Computed values

gaseous SiCl3(NMe2) (name: trichloro(dimethylamino)silane) was studied in G0W0@ωB97X-D3(BJ)//ωB97X-D3(BJ) (remark: not checked against measurements), where its ionisation energy of occupied level 15, counted from the highest, degenerate levels grouped equals 21.4 eV, its ionisation energy of occupied level 16, counted from the highest, degenerate levels grouped equals 23.5 eV, its ionisation energy of occupied level 17, counted from the highest, degenerate levels grouped equals 25.3 eV, its ionisation energy of occupied level 18, counted from the highest, degenerate levels grouped equals 26.2 eV and its ionisation energy of occupied level 19, counted from the highest, degenerate levels grouped equals 28.6 eV.

Within G0W0@ωB97X-D3(BJ)//ωB97X-D3(BJ), gaseous CH2=CMeCOOMe (name: methyl methacrylate) (remark: not checked against measurements) is found to have an ionisation energy of occupied level 15, counted from the highest, degenerate levels grouped of 20.3 eV, an ionisation energy of occupied level 16, counted from the highest, degenerate levels grouped of 22.5 eV, an ionisation energy of occupied level 17, counted from the highest, degenerate levels grouped of 23.7 eV, an ionisation energy of occupied level 18, counted from the highest, degenerate levels grouped of 25.7 eV, an ionisation energy of occupied level 19, counted from the highest, degenerate levels grouped of 31.3 eV and an ionisation energy of occupied level 20, counted from the highest, degenerate levels grouped of 33.8 eV.

Within G0W0@ωB97X-D3(BJ)//ωB97X-D3(BJ), gaseous SiCl2(NMe2)2 (name: dichlorobis(dimethylamino)silane) (remark: not checked against measurements) is found to have an ionisation energy of occupied level 15, counted from the highest, degenerate levels grouped of 20.7 eV, an ionisation energy of occupied level 16, counted from the highest, degenerate levels grouped of 21.3 eV, an ionisation energy of occupied level 17, counted from the highest, degenerate levels grouped of 23.2 eV, an ionisation energy of occupied level 18, counted from the highest, degenerate levels grouped of 24.8 eV, an ionisation energy of occupied level 19, counted from the highest, degenerate levels grouped of 25.3 eV and an ionisation energy of occupied level 20, counted from the highest, degenerate levels grouped of 27.9 eV.